Computed values

PBEsol run on Zr2GeN (P63/mmc) finished: ρ = 7.22 g/cm³, decomposition energy ΔEd (compound minus competing phases) = 96 meV/atom, density of states at the Fermi energy = 0.40 per eV per atom
r2SCAN+rVV10 run on TiMo3Sb4O4F36 (P1) finished: ρ = 3.85 g/cm³, decomposition energy ΔEd (compound minus competing phases) = 62 meV/atom, cohesive energy per atom = 4.15 eV/atom